Simulation summary

[r2SCAN+rVV10//rev-vdW-DF2] H2O* decomposition to OH* and H* on the (0001) face of ruthenium carrying 2.5 acetylacetonate groups per square nanometer, 1.59 nm² cell, acac: acetylacetonate (remark: not checked against measurements): ΔEr (each adsorbed species calculated separately) = 0.02 eV